Calculated properties

compound; case; functional; Bader charge of the reacting H atom at the transition state [e]; Bader charge of the reacting Cu atom at the transition state [e]
hydroxylated monoclinic HfO2(-111), with 2.3 terminal OH and 2.3 bridging OH per nm²; "reaction O-H* + Cu(hfac)(vtms) → O-Cu(vtms)* + Hhfac (first ligand exchange; vtms = vinyltrimethylsilane), 1.31 nm² cell"; r²SCAN+rVV10; 0.64; 0.82